Zr2TiVS8 (P-3m1), neutral Ti-on-Zr antisite, 36-atom cell, from the pure elements by SevenNet-0+D3(BJ) (machine-learned potential) -> energy of formation 0.46 eV
(110) Ir4 Zn5 surface (I4/mmm, #139), 16.9 Å thin film by HSEsol -> work function 5.19 eV